Calculated properties

We ran DFT-r2SCAN on substitutional As on the Si site (site 1, 4 Ti and 3 Ge neighbors) in the amorphous Ti0.62(Si,Ge)0.38 contact film on Si0.5Ge0.5 (sample 3) and found that its dopant-induced volume change is 1.27 Å3, its E_res after dopant removal is 6e-05 eV and its size of the volume change retained after the dopant is taken out is 0.028 Å3.

When substitutional B on Si site 10 (6 Ti and 1 Si neighbors) in the film of the amorphous Ti0.50Si0.50/Si contact (sample 17) is calculated with DFT-r2SCAN, the dopant-induced volume change is -7.74 Å3, the E_res after dopant removal is 0.00042 eV and the size of the volume change retained after the dopant is taken out is 0.062 Å3.

We ran DFT-r2SCAN on P substituting for Ge in the film of an amorphous Ti0.50(Si,Ge)0.50 contact on Si0.5Ge0.5 (site 3, 5 Ti and 2 Ge neighbors, sample 3) and found that its dopant-induced volume change is 4.34 Å3, its E_res after dopant removal is -0.00049 eV and its size of the volume change retained after the dopant is taken out is 2.2 Å3.